Calculated properties

Compound  Space group  System  Method  Remark  Result
amorphous SiO2 with 4.1 OH per nm²  -  band of the O-C stretch of CH3 bonded to O (mixed with the Si-O stretch of O bonded to Hf and Si; 2 modes per cell) at the reacting site after the step O-H* + O-Hf(OMe)3* → (O)2Hf(OMe)2* + MeOH (earlier: Hf(OMe)4 monomer binds at O-H and loses OMe as MeOH), 1.5 nm² cell  GGA-PBEsol  not checked against measurements; one small patch, and a learned potential made the glass; the product may have lower forms  IR intensity per cell from the dynamic dipole normal to the surface 420 km/mol
diamond-cubic Ge  Fd-3m  Ni on Ge's site, in its lowest form at each charge  r²SCAN  the spin is unsure  min eig(P_ij), elastic dipole tensor, q = -1, E_F − E_VBM = 0 (positive for expansion) -9.0 eV; second-largest principal value of the elastic dipole tensor P_ij at q = -1 with the Fermi level at the valence band edge (positive sign for expansion) -4.4 eV; most positive principal value of the elastic dipole tensor for charge state -1, Fermi level pinned at the VBM (positive for an expansive defect) 2.8 eV
baddeleyite-type HfO2  -  (Ca_Hf + N_O) complex, charge 0, spin 1/2, on the O site with 3 Hf at a mean 2.08 Å, about C1 symmetry, nucleus: Hf with 6 O at 2.05 to 2.25 Å and 1 N at 2.40 Å, 2.4 Å from the atom with the most spin  DD-PBE0 on HSE06 geometries  -  Voronoi spin population of the atom 0.005 electrons
the reaction Pt(CH3)2(CO)2* → Pt(CH2)(CH3)(CO)2* + H* on Si-terminated PtSi(011) (axes b < a < c) precovered with 17.7 Pt per nm²  -  1.58 nm² cell  harmonic transition-state theory on r²SCAN+rVV10//rev-vdW-DF2  the same calculation in rev-vdW-DF2 missed its lab check on clean surfaces' barriers; the surface itself rearranges; only an estimate, as no saddle converged; may be too fast, as any rise to the separated fragments isn't counted  base-10 logarithm of the reactive sticking coefficient at 300 °C 0.0